Calculations on Al(N(CH3)3) adsorbed on Rh(111) with r2SCAN+rVV10//rev-vdW-DF2 (remark: the same calculation in rev-vdW-DF2 missed its lab check; the slab's lower magnetic state isn't used) yield a formation energy relative to Al(s), CH4(g), NH3(g) and H2(g) of 0.01 eV.
With PBE0-D3(BJ)/SMD//B3LYP-D4, we obtain for the aqueous cleavage of the Si-N bond of Si(NHSiH3)(OH)2-NHSiH3 (a cluster model of silicon nitride) by F⁻ (3 further explicit waters, etchant at 1 mol/L, associative path) (remark: this method missed its lab check; the change with temperature is unreliable; ωB97M-V's Si-N barriers are far below those from measured etch rates) a log10 k (Eyring, per bond, k in s⁻¹, 80 °C, 1 M etchant) of 1.4.
Calculations on layered hexagonal (held flat) AlN with In on 33.3% of the cation sites (clamped to the wurtzite phase's (0001) plane at -3% biaxial strain, one quasi-random Al32In16N48 cell) with DFT (r2SCAN) (remark: the same calculation in HSE06 missed its lab check) yield a computed energy band gap (counting any defect levels) of 1.5 eV.
Calculations on gaseous NbCl5(NH3) (name: amminepentachloroniobium) with ωB97M-V//ωB97X-D3(BJ) yield a weight of Cl-centered 3p orbitals in the vertical-ionization hole orbital of 100 % and a root-mean-square orbital radius r_rms of the electron removed by vertical ionization of 2.4 Å.
Calculations on the reaction NH3* + Cl* → NH2* + HCl* on Mo(111) with rev-vdW-DF2 (remark: freeing the products takes more than this barrier; a reactant or product has no intact minimum) yield a r(N···H) of the scissile bond in the transition structure of 2.08 Å, a H-Cl bond length in the transition state (forming bond) of 1.32 Å, a TS imaginary mode frequency with a frozen slab (absolute value) of 302 cm⁻¹, a Bader charge on the adsorbate in the transition state (net) of -0.58 e and a ΔE_ZPE‡ for the forward reaction of -0.15 eV.
Calculations on an Y atom dissolved interstitially in amorphous Al2O3 (Fermi level at mid-gap) with DFT (r2SCAN) (remark: not checked against measurements; a learned potential made the glass) yield a most stable charge state of 3 e.
Calculations on S at the Σ13 (510) symmetric tilt grain boundary about [001] in fcc Cu (one solute atom per 0.98 nm²) with RPBE (remark: only its sign in r2SCAN was checked against measurements) yield a Δ(2γ_int) per solute atom in the Rice-Wang model, solute in the as-cleaved position (negative = embrittling) of -1.49 eV.
Calculations on one W atom on free-standing pristine monolayer 1T-PtSe2 with HSE06+rVV10 on r2SCAN+rVV10 geometries (remark: not checked against measurements) yield an Eb for penetration through the sheet, from the landing site of 0.65 eV and a cross-layer diffusion barrier from the global-minimum site of 0.91 eV.
With r2SCAN+rVV10, we obtain for a neutral Si atom on Ge's site in Cl/Ge(001)-(2×1) (1.28 nm² cell) a d_avg of the Si–host bonds with Si in atomic layer 6 of 2.41 Å and a mean length of the Si atom's bonds to the host (in the ninth atomic layer) of 2.41 Å.
With ωB97M-V/SMD//B3LYP-D4 with 12 explicit outer waters and a learned potential's vibrations, we obtain for the aqueous conversion of [Cu(C7H6N2)(OH)(H2O)3]⁺ (square pyramidal, doublet, ligand bound by 1 ring N, protonated at ring N) to [Cu(C7H6N2)(OH)(H2O)3]⁺ (trigonal bipyramidal, doublet, ligand bound by 1 ring N, protonated at ring N) (ligand, in any protonation state: benzimidazole) (remark: not checked against measurements; unsure by about 10 kJ/mol) a standard Gibbs free energy change at 25 °C of 2.0 kJ/mol.
Calculations on the gas-phase dissociation Hguan⁺ → CH3CHNHC(N(CH3)2)NCH(CH3)2 + CH3⁺ (parent molecule: N,N'-diisopropyl-N'',N''-dimethylguanidine) with ωB97M-V//ωB97X-D3(BJ) (remark: not checked against measurements) yield a dissociation energy D_0 of 6.10 eV.
Calculations on an O atom (bonded to 2 In and 1 Zn; 1.82 Å from the defect) at interstitial H (charge -1; as a hydroxyl; nearest metals Ga at 2.5 Å, In at 2.6 Å, Zn at 2.8 Å, Zn at 2.9 Å and In at 3.1 Å) in amorphous InGaZnO4 with HSE06 on r2SCAN geometries (remark: such values missed their lab check; a learned potential made the glass; it may ionize in a larger cell; metals trap two of the electrons, and in HSE06 such forms are almost never as stable as charge +1) yield a C_Q(¹⁷O) of 3.64 MHz.
With HSE06 ΔSCF on r2SCAN+rVV10 geometries, we obtain for a surface Ga atom (bonded to 3 As, and to Br of the adsorbate; 0.2 Å below the adsorbate-free surface's top heavy atom) beside reacted HBr (split into Br (on Ga) and H (on As)) on bare GaAs(110) (coverage 0.74 per nm²) (remark: its lab check passed, but had no case like this; other products may be lower) a Ga 2p3/2 core-level shift with respect to the substrate line of -0.24 eV.
Calculations on tetragonal (P42/nmc) HfO2:Fe with Fe at a cation-site fraction of 6.25% and compensating V_O at an O-site fraction of 1.56% (stress-free, one quasi-random Hf30Fe2O63 cell) with DFT (LDA) (remark: the same calculation in r2SCAN+rVV10 missed its lab check; the tetragonal cell is distorted, and is tetragonal only on average) yield a mean static relative permittivity at constant strain of 31.9, an ε_min^S (static, smallest principal value) of 20.4, a middle eigenvalue of the static dielectric tensor at fixed strain of 29.5 and a maximum principal value of the clamped static dielectric tensor (constant strain) of 45.7.
Calculations on the reaction CH3NH2* → CH2NH2* + H* on Co/Si-terminated CoSi(100) with r2SCAN+rVV10//rev-vdW-DF2 (remark: the same calculation in rev-vdW-DF2 missed its lab check; the slab's lower magnetic state isn't used) yield an energy barrier for the surface reaction from the adsorbed initial state of 1.08 eV and an apparent activation barrier, referenced to the gas-phase reactant of -0.53 eV.
With r2SCAN+rVV10, we obtain for the reaction Ru(EtCp)2 → Ru(EtCp)* + EtCp* (Ru(EtCp)2 = bis(ethylcyclopentadienyl)ruthenium) at a full inhibitor layer of butanal (bound by butanal → C4H7O* + ½ H2; 4.0 per nm²) on clean (110) facet of W (1.48 nm² cell) (remark: not checked against measurements; from a constrained structure, not a true saddle; the inhibitors move aside, over an unknown barrier) a ΔETS (vs. separated reactants) of 5.09 eV, a surface reaction barrier starting from the adsorbed state of 5.77 eV and an inhibitor-induced shift in transition-state energy (inhibited minus uninhibited surface, each at its best site) of 8.50 eV.
Calculations on the fcc Rh(111) / 1 atomic plane of bcc Ta(110) / fcc Rh(111) junction (listed from the bottom up, matched at 11:9:11 surface cells, strained by up to 0.4%, each crystal's close-packed rows turned from the last one's by 5° then 5°, the two leads twinned) with RPBE (remark: the same calculation in r2SCAN missed its lab check; an idealized interface) yield a Wad of the Ta/upper Rh interface of 5.07 J m⁻².
Calculations on alpha-As2Ni (r2SCAN structure, axes a < b < c) with r2SCAN + Boltzmann transport with a constant mean free path (remark: this method missed its lab check; a component's sign depends on the scattering that is assumed; the bands' parts of the mean Hall coefficient nearly cancel, so unequal scattering could change even its sign) yield an ordinary low-field Hall coefficient RH for B ∥ a at 295 K (negative for electrons) of -8.84 ×10⁻¹⁰ m³/C, an ordinary Hall effect (OHE) coefficient in a weak b-axis magnetic field at 295 K (negative for electrons) of 6.46 ×10⁻¹⁰ m³/C, a weak-field ordinary Hall constant at 295 K for a c-axis field (positive if hole-like) of -8.61 ×10⁻¹⁰ m³/C and a direction-averaged ordinary low-field Hall coefficient RH at 295 K (negative for electrons) of -3.66 ×10⁻¹⁰ m³/C.
With r2SCAN + spin-orbit coupling, we obtain for Al2Y (space group Fd-3m) (r2SCAN structure) a G/A (ballistic) across (001) of 0.420 ×10¹⁵ S/m², a G/A (ballistic) across (110) of 0.429 ×10¹⁵ S/m² and a G/A (ballistic) across (111) of 0.424 ×10¹⁵ S/m².
Calculations on the [WO2(C6H5O)(OH)(H2O)2] species in an aqueous medium (distorted octahedral, singlet, ligand bound by 1 phenolic O; ligand, in any protonation state: phenolate) with ωB97M-V/SMD//B3LYP-D4 with no outer waters yield a Wiberg bond order from W to the ligand's phenolic O of 0.69, a min. Wiberg BO for W–O(oxo) of 1.63, a maximum tungsten–oxo bond order (Wiberg) of 1.67, a WBO(W–OH) of 0.77, a smallest Wiberg bond order among the W–OH2 bonds of 0.20 and a highest Wiberg bond index (WBI) between W and a coordinated water molecule of 0.21.
With rev-vdW-DF2 on r2SCAN+rVV10 geometries, we obtain for one Mo atom on suspended single-layer 1H-WSe2 with a vacancy cluster of one W plus three nearest-neighbour Se atoms, cut from the top face (remark: the same calculation in r2SCAN+rVV10 missed its lab check) a depth of the deepest binding site below the free-atom energy (positive if bound) of 7.59 eV, a saddle-point energy for permeation relative to the free atom of -6.22 eV, a ΔE at the most stable site, relative to an adatom on the defect-free sheet of -6.77 eV and an energy at the top of the pass-through path measured from the adatom state on the pristine monolayer of -5.39 eV.
Calculations on the reaction O-H* + Hf(MeCp)2Me2 → O-Hf(MeCp)2Me* + CH4 (Hf(MeCp)2Me2 = dimethylbis(methylcyclopentadienyl)hafnium) at a full inhibitor layer of aniline (bound by aniline + OH* → C6H6N* + H2O; 4.2 per nm²), less one molecule per cell, on a-HfO2 (6.7 OH/nm²) (1.19 nm² cell) with r2SCAN+rVV10 (remark: a surface atom is drawn up, over an unknown barrier; an unconfirmed saddle; one patch of a glass that a learned potential made) yield a reacting H-C distance at the transition state of 1.49 Å, a reacting Hf-O distance at the transition state of 2.30 Å, a reacting O-H distance at the transition state of 1.10 Å and a reacting Hf-C distance at the transition state of 2.49 Å.
With r2SCAN-D4/SMD//B3LYP-D4, we obtain for the Si–O bond-breaking reaction of the OH⁻ anion with the titanium silicate cluster Si(OH)3-OTi(OH)3 in water (3 further explicit waters, etchant at 1 mol/L, associative path) (remark: this method missed its lab check; the change with temperature is unreliable; the metal has fewer neighbors than in many solids, so may react far more easily than its film; the metal may hold too few waters; forms with a further bridge, which can be much lower, were left out) a log10 k (Eyring, per bond, k in s⁻¹, 80 °C, 1 M etchant) of 1.9.
Calculations on a surface Ir atom (bonded to 9 Ir, and to N and Ta of the adsorbate; 0.2 Å above the adsorbate-free surface's top heavy atom) beside intact adsorbed Ta(NMe2)5 on uncovered (111) face of iridium (coverage 0.98 per nm²) with r2SCAN on r2SCAN+rVV10 geometries (remark: partly dissociated, with a bond stretched by over 18%) yield a Q_Bader of Ir (ground state) of -0.01 e and a Q_Bader of Ir (final state, incl. core-hole charge) of -0.15 e.
Calculations on the H3PO4-assisted aqueous reaction Si(NH2)(OH)2-OSiH3 + H2O (Si–O cleavage, Si oxynitride cluster model) (3 further explicit waters, etchant at 1 mol/L, associative path) with ωB97M-V/C-PCM//B3LYP-D4 (remark: this method missed its lab check) yield a ΔG of the product complex vs. separated reactants (25 °C) of 31.3 kJ/mol.
Calculations on the aqueous cleavage of the Al-N bond of Al(OH)2(H2O)-NHAl(OH)2(H2O) (a cluster model of AlN) by two HF (3 further explicit waters, etchant at 1 mol/L, its parts already together, a path on which the metal first binds the new group) with LC-ωPBE-D3(BJ)/SMD//B3LYP-D4 (remark: this method missed its lab check; no saddle was found, so a constrained structure stands in for it; includes the metal's uptake of water; the metal may hold too few waters; forms with a further bridge, which can be much lower, were left out) yield a G(TS3, Al-N breaking) − ΣG(isolated reactants) at 25 °C of -29.3 kJ/mol.
Calculations on FeSi-type AlPt with LAK (remark: not checked against measurements) yield a ρ₀λ figure of merit in the constant-mean-free-path approximation of 39.8 ×10⁻¹⁶ Ω m².
Calculations on a C atom (in C3H5O; bonded to 3 H and C) of reacted EtCOOH (split into C3H5O (on Co and Si) and OH (on Si)) on (111)-oriented CoSi2 with a bare surface ending in the atomic planes Si, Co, Si (coverage 0.91 per nm²) with PBEsol ΔSCF on r2SCAN+rVV10 geometries (remark: not checked against measurements; other products may be lower) yield a C 1s XPS chemical shift from C bound to 3 H and one C in gas-phase CH3CH2COOH, with the work function of the surface before adsorption added of -1.31 eV.
Calculations on CH3CH2CH2CH3* on Ru(0001) with detailed balance with unit sticking on rev-vdW-DF2 (remark: this method missed its lab check on binding energies) yield a log10(kd/s⁻¹) for desorption at 200 °C of 10.2, a log10(kd/s⁻¹) for desorption at 300 °C of 11.1 and a log10(kd/s⁻¹) for desorption at 400 °C of 11.7.
With DFT (r2SCAN), we obtain for ZnO (P63mc) with Sb on 2.08% of the Zn sites (8.8×10²⁰ cm⁻³) (periodic array of neutral dopants, at the undoped r2SCAN lattice, site symmetry 3m, no spin-orbit coupling) (remark: the same calculation in HSE06 missed its lab check; another form is close in energy, and other methods may prefer it) a computed energy gap change due to doping, between the band edges of host character of 0.309 eV.
With rev-vdW-DF2, we obtain for the reaction SiCl2CH3* → SiClCH3* + Cl* on Ni/Si-terminated NiSi(111) (remark: this method missed its lab check) an energy barrier for the surface reaction from the adsorbed initial state of 0.25 eV.
With r2SCAN+rVV10//rev-vdW-DF2, we obtain for AlH2Cl* -> AlH2* + Cl* on γ-TiAl(110) with Al termination (remark: the same calculation in rev-vdW-DF2 missed its lab check; a bond is so stretched that an adsorbate may be little more than its pieces; the slab's lower magnetic state isn't used) an energy barrier for the surface reaction from the adsorbed initial state of 0.64 eV.